compound, symmetry, case, method, remark, result
HfTaMoPb(001) slab, C2/m, -, the study of adsorption in HSE06+D4 (starting from r2SCAN's structures), -, energy change on hydrogen adsorption using the HSE06 hybrid functional with Grimme's D4 dispersion 0.64 eV
Co2P, Fm-3m, (111) surface, r²SCAN, -, adsorption energy of intact H2O (r²SCAN) -0.52 eV
Cu16ZnGa6ZrB8S32, P-4, -, r2SCANh, -, computed electronic band gap Eg with SOC included 1.56 eV; ρ 4.27 g/cm³; signed distance to the hull of all other phases (positive above) 24 meV per atom
La6O8(O2), C2/m, -, HSE, -, computed Eg^dir 5.14 eV; computed electronic band gap Eg with SOC included 5.13 eV
IrAs2, Fdd2, "temperature: 300, doping: 20", r2SCAN with spin-orbit coupling, -, "conductivity effective mass at an electron concentration of 10²⁰ cm⁻³ and 300 K 1.06 m_e; peak thermoelectric power factor (PF) for electrons at room temperature with a constant relaxation time of 10 fs 9.8 μW/(cm K²); doping-optimised n-type power factor along the most favourable axis at room temperature for a 10 fs scattering time 13.9 μW/(cm K²); inertial (conductivity) effective mass at room temperature with 10²⁰ holes/cm³ 0.66 m_e; p-type PF_max (300 K, τ = 10 fs) 25.0 μW/(cm K²); best-axis power factor S²σ at optimal hole doping at room temperature for a relaxation time of 10 fs 27.1 μW/(cm K²)"
Be2SnGe2As2Te, P-4m2, -, r²SCAN, -, heat of formation -0.17 eV/atom
CsLa3SnTe3, R3m, -, r²SCAN, -, shear elastic modulus 18 GPa; elastic modulus (E) 46 GPa
Ti2Mo4ZnSnC4, P-6m2, -, r²SCAN, -, ρ 7.87 g/cm³; cohesive energy per atom 5.95 eV/atom; density of states at the Fermi energy 0.588 per eV per atom
NaNbN2, P2/c, -, G0W0 with spin-orbit coupling, -, computed electronic band gap 2.28 eV
Bi2ZnS4, Fd-3m, -, r²SCAN, -, magnetization M 0.00 μB per atom
YScGa, I4/mmm, -, r²SCAN, -, heat of formation -0.56 eV/atom
NiSn3Sb4, I-42m, -, HSE06+D3, -, heat of formation 0.04 eV/atom
Mg2Ti2Ru, I4/mmm, -, SCAN, -, computed electronic band gap 0.00 eV
Ba4Zn4Ge19(211) slab, I-43m, -, r²SCAN, may be polar, surface energy 0.87 J/m^2
Ag2HgGeSe2S2, C2, -, r²SCAN, -, ρ 5.95 g/cm³; signed distance to the hull of all other phases (positive above) 8 meV per atom; cohesive energy per atom 2.89 eV/atom
Si39C41, C2, "neutral vacant Si site, μ_Si at the Si-rich limit", r²SCAN, -, defect formation energy 4.76 eV
Ba2RhNbO6, Fm-3m, K-on-Ba substitution, "the study of a defect (r2SCAN, against HSE06's band edges, with one trapped carrier's self-interaction removed)", -, ΔEf of the defect at midgap under optimal growth conditions for its formation -0.11 eV
LiGe10MoTe8Se4, P3m1, -, r2SCAN+rVV10, -, shear elastic modulus 27 GPa; elastic modulus (E) 66 GPa
CaFe4P2, P42/mnm, (221) surface, r²SCAN, -, surface energy 1.41 J/m^2
TlCuMgCdS4, I-4, -, r²SCAN, -, r2SCAN electronic dielectric constant 8.87
Ba3Pt2Bi7(20-1) slab, P2/m, -, r2SCAN+rVV10, -, electron work function 3.48 eV
SnBiSbTe, R3m, -, r2SCAN+rVV10, -, bulk modulus B 36 GPa
TmV17B36(0001) slab, P6/mmm, -, GGA-PBEsol, -, surface energy 2.91 J/m^2
LiGdGe30Te24Se8, Cm, -, r2SCAN+rVV10, the magnetic order is undecided, "lowest energy among non-FM spin configurations, referenced to FM 0.0 meV per magnetic atom"